Simulation summary

crystal	symmetry	system	theory	remark	result
Ta2VPd12	I4/m	-	DFT-r2SCAN	-	density 12.46 g/cm³; average nearest-neighbor distance ⟨dNN⟩ 2.730 Å; cell length a 6.256 Å; c-axis lattice parameter 11.51 Å; average of the 12 shortest interatomic distances from the Ta site 2.767 Å
CsGeBiI6	P312	-	DFT-PBEsol	without LO-TO splitting	ω_max(Γ) 151 cm⁻¹
Cr2VNb2N5	P1	Cm order	MACE-MPA-0 (machine-learned potential)	-	volume per atom 9.7 Å³ per atom
krypton	Fm-3m	P = 6 GPa	rVV10	-	volume per atom 29.8 Å³ per atom